DFT results

clean Co(0001) vs. amorphous SiO2 with 4.1 OH/nm², initial uptake of HfCl4 after the inhibitor (dimethylamino)trimethylsilane (100 Pa; a layer with a one-molecule gap in each cell wherever it stays), precursor pressure at the surface 10 Pa by transition-state theory on optB88-vdW//r2SCAN+rVV10 (no better than guessing on published processes) (remark: r2SCAN+rVV10 missed its lab check on sticking probabilities; first steps on ideal surfaces, not a film's selectivity; one patch of a glass that a learned potential made; the slab has a lower form; this approach missed its lab check on selectivity; uptake on Co(0001) may be too high; uptake on SiO2 may be too high) => log10[uptake rate on Co(0001) / uptake rate on SiO2] at 150 °C 0.4, log10[uptake rate on Co(0001) / uptake rate on SiO2] at 250 °C 1.0
gas-phase dissociative electron attachment e⁻ + GeMeBr → GeMe⁻ + Br by ωB97M-V//ωB97X-D3(BJ) (remark: not checked against measurements) => reaction threshold energy from thermochemistry at 0 K 2.79 eV
•N=Si2 center near the interface of Si2N2O on Si(001), 0.9 Å into the amorphous Si2N2O from interface 1, total charge +1, reaction: N-H + H in a bond of the channel → bare N + H2 by r2SCAN (remark: one path at one site in one model; a route with other bond changes is lower; an end point may not be fully relaxed; more than one step, with one saddle converged; not checked against measurements) => forward barrier height 1.77 eV, reverse activation energy 1.23 eV
Na + Mg system (two neutral atoms in free space), lowest-energy state found, separate α and β spatial orbitals by scalar-relativistic r2SCAN => ⟨S²⟩ at 2.4 Å 0.77, ⟨S²⟩ at 2.6 Å 0.77, ⟨S²⟩ at 2.8 Å 0.77, ⟨S²⟩ at 3 Å 0.77
L12 Al3Sc, germanium atom occupying an aluminum lattice site (Ge_Al) by r2SCAN (remark: not checked against measurements) => relaxation volume -0.9 Å^3, minimum dE_f/dε over defect orientations for biaxial tensile strain in the (001) plane 1 meV/%, biaxial strain coefficient of the defect formation energy ((001) plane, tensile positive), highest value over all orientations 21 meV/%, strain sensitivity of the defect formation energy under [100] uniaxial tensile stress, signed minimum over orientations -8 meV/%, dE_f/dε for uniaxial stress ∥ [100] (ε > 0 in tension, max. over orientations) 9 meV/%
Rh(CO)4* dissociation to Rh(CO)3* + CO* on CO-precovered Rh(111) (4.0 CO nm⁻²), 1.01 nm² surface supercell by r2SCAN+rVV10//rev-vdW-DF2 (remark: the same calculation in rev-vdW-DF2 missed its lab check on clean surfaces' barriers; the slab's lower magnetic state isn't used) => reverse activation energy relative to the separately adsorbed products 0.76 eV
fcc Al(111) with a flat, clean surface, 111 Å² surface cell by PBEsol + Boltzmann transport (remark: the same calculation in r2SCAN missed its lab check) => degree of diffuse electron scattering, 1 - p (0 when purely specular) 0.490, dρ/d(1/t) per surface in the thick-film limit 4.37 μΩ cm nm, pre-relaxation diffuseness 1 - p of electron scattering (0 if perfectly specular) 0.487, slope of film resistivity versus inverse thickness per surface, thick-film limit, if surface scattering were fully diffuse 8.93 μΩ cm nm
gaseous Se(SiMe3)2, name: bis(trimethylsilyl)selenium by r2SCAN-D4//ωB97X-D3(BJ) (remark: not checked against measurements) => vertical IP 8.06 eV, adiabatic IE 7.75 eV